{"formula": "NbW3S7Se", "sg": "Pm", "case": "+2% uniaxial strain along [100], other dimensions held", "xc": "GFN1-xTB (tight binding)", "calculated electronic band gap [eV]": 0.0}
{"formula": "CaAgAs", "sg": "P63/mmc, no. 194", "xc": "DFT-HSE06", "calculated electronic band gap [eV]": 0.4}
{"formula": "Li2NbSbO6", "sg": "R3", "xc": "DFT-PBEsol", "calculated electronic band gap [eV]": 3.0}
{"formula": "Ta6NbC7", "sg": "Immm, no. 71", "case": "-1% biaxial strain in the (001) plane", "xc": "DFT-PBEsol", "calculated electronic band gap [eV]": 0.0}
{"formula": "Ga5InAs6", "sg": "Pmm2, no. 25", "xc": "HSE06@PBE", "calculated electronic band gap [eV]": 0.9}
{"formula": "gamma-KNO3", "xc": "HSE06@PBE", "calculated electronic band gap [eV]": 5.1}
{"formula": "NaScSe2", "sg": "R-3m", "xc": "DFT-HSE06", "calculated electronic band gap [eV]": 2.1}
{"formula": "ScBiFe2O6", "sg": "R3, no. 146", "xc": "DFT-PBE", "remark": "not the ground state; doubtful", "calculated electronic band gap [eV]": 0.2}